First-principles data

BaZnC₂O₆ [P6₃/m] by r²SCAN => volume 12.5 Å³/atom